When Fe6Ge2P [P-62m] is calculated with DFT-PBEsol, the bulk modulus B_0 is 206 GPa.